Within r²SCAN+D3(BJ), Bi2Sb2SeTe5 (space group Cm, monoclinic) (+4.5% shear strain between [100] and [010]) is found to have a computed smallest direct gap of 0.331 eV.

AgGa6Sn (space group Amm2, orthorhombic) was studied in MACE-MPA-0 (machine-learned potential), where its volume equals 20.0 Å³ per atom.

KMoOsO6 (space group P312) (on the lattice of KCrOsO6) was studied in LDA, where its net magnetic moment equals 0.26 μB per atom.

C18H4I4N4S4 (space group P-1) was studied in rVV10, where its bulk modulus equals 17 GPa.

Within GAM, Zr2ZnAl (space group Pmmm, orthorhombic) is found to have a formation energy of -0.31 eV per atom.

Au2CdTe2 (space group P21/m, monoclinic) (on the lattice of In2CdTe2) was studied in PBEsol, where its density of states within about 0.2 eV of the Fermi level equals 0.659 states/eV per atom.

Within HSE12s, Ti4NbW3Cu4 (space group P-1, triclinic) (at 10 GPa) is found to have a volume of 14.1 Å³ per atom.

Within MACE-MPA-0 (machine-learned potential), L12 Fe3Ga (space group Pm-3m, cubic) (+1% uniaxial strain along [110]) is found to have an energy relative to the unstrained cell of 0.377 meV/atom and a uniaxial stress, positive in tension of 0.946 GPa.

Within PBEsol, TeSe3O8 (space group C2, monoclinic) is found to have a volume of 14.0 Å³ per atom.

Within PBEsol, In4MgS3 (space group P2/c, monoclinic) is found to have a density of states within about 0.4 eV of the Fermi level of 0.295 states/eV per atom.

Within HSE06+D3, C13H12N2O2 (space group P-1, triclinic) (+2.4% biaxial strain in the (001) plane) is found to have a computed band gap of 3.61 eV.

InGa3P3Sb (space group P3m1, trigonal) was studied in PBEsol, where its bulk modulus equals 67 GPa.

Sc6YInAl4N12 (space group Cm) was studied in r2SCAN (remark: doubtful: two programs disagree under PBEsol), where its mean electron effective mass equals 1.12 electron masses.

Within PBEsol, Sc2FeTl4Sn2 (space group I4/mmm) is found to have a volume of 23.1 Å³ per atom.

Within MS-B86bl, TbPtC2 (space group Amm2, orthorhombic) is found to have a net magnetic moment of 1.47 μB per atom.

Ta5WTi4 (space group P4/mmm, tetragonal) (at 3 GPa) was studied in PBEsol, where its density of states within about 0.2 eV of the Fermi level equals 1.703 states/eV per atom.